crystal & symmetry & case & functional & remark & result & lab value \\
\hline
NaSbTe$_2$ & P4mm & - & DFT (PBEsol) & - & density 5.414 g/cm³; mean distance to the nearest neighbour 2.924 Å; lattice constant a 4.363 Å; lattice constant c 6.443 Å; mean distance from the Na site to its 6 nearest neighbours 3.131 Å & NaSbTe2 (cubic, Fm-3m): density 5.24 g/cm³ (calculated from lattice parameters; quenched, metastable) \\
Ta$_3$Tl & P4/mmm & pressure: 3 GPa & DFT (r2SCAN) & - & change in volume -1.710 % & - \\
LaCu2Zn2 & I4/mmm & +3% biaxial strain in the (110) plane, other dimensions held & DFT (PBEsol) & - & lowest optical phonon at the zone centre (negative if imaginary) 84.83 cm⁻¹ & - \\
PbSiO$_3$ & Pm$\bar{3}$m & - & hybrid DFT (HSE06) & - & density 9.284 g/cm³; mean distance to the nearest neighbour 2.003 Å; lattice constant a 3.700 Å; mean distance from the Pb site to its 12 nearest neighbours 2.617 Å & PbSiO3 (phase not stated): density 6.49 g/cm³ (298 K) \\
Ga$_2$S$_2$Te & I4$_1$md & -1.5% uniaxial strain parallel to [100] & DFT (PBEsol) & - & energy relative to the unstrained cell 0.958 meV/atom; uniaxial stress, positive in tension -0.813 GPa & - \\
davemaoite (CaSiO$_3$) & Pm$\bar{3}$m & +3% isotropic strain within the (110) plane & DFT (PBEsol) & - & static permittivity 32.4 & unstrained CaSiO3 (wollastonite, P-1): static permittivity 6.6 \\
BiSbAlS$_4$Br & Cm & -2.4% (001) biaxial strain, out-of-plane dimension fixed & rVV10 & - & energy relative to the unstrained cell 10.33 meV/atom; mean in-plane stress, positive in tension -3.030 GPa & - \\
VPd$_2$Pt & P4/mmm & - & DFT (r2SCAN) & - & lattice constant a 3.860 Å; lattice constant c 3.924 Å; density 13.03 g/cm³; mean distance to the nearest neighbour 2.729 Å; shortest distance from V to its first shell of neighbours 2.729 Å; longest distance from V to its first shell of neighbours 2.752 Å & - \\
ordered CuLuS$_{0.5}$Te$_{1.5}$ & C2 & - & hybrid DFT (HSE06) & - & computed band gap 0.68 eV & - \\
LaCu$_2$Sn$_3$ & P6/mmm & - & DFT (PBEsol) & without LO-TO splitting & top optical phonon 200 cm⁻¹ & - \\
ordered NaAl$_{0.5}$Ga$_{0.5}$S$_2$ & I$\bar{4}$2m & - & SevenNet-l3i5+D3(BJ) (machine-learned potential) & without LO-TO splitting & top optical phonon 458 cm⁻¹ & - \\
Cu$_5$Ge & Cmmm & - & DFT (PBEsol) & - & volume 11.9 Å³ per atom & - \\